Calculated properties

Ca2CmSbO6 in Pc | r2SCAN meta-GGA | calculated smallest valence-to-conduction band separation at the same k-point: 3.96 eV
NiGa2Cl8 in C2/c | r2SCAN+U+rVV10 | calculated smallest valence-to-conduction band separation at the same k-point: 3.34 eV
Cu3P4S3I3 in Pnma, No. 62 | HSE06 hybrid DFT | calculated smallest valence-to-conduction band separation at the same k-point: 2.50 eV | calculated band gap including spin-orbit coupling: 2.37 eV | calculated minimum direct band gap with spin-orbit coupling: 2.37 eV
Cu2BaSiTe4 in I222, No. 23 | HSE06 hybrid DFT | calculated smallest valence-to-conduction band separation at the same k-point: 0.55 eV | calculated band gap including spin-orbit coupling: 0.58 eV | calculated minimum direct band gap with spin-orbit coupling: 0.58 eV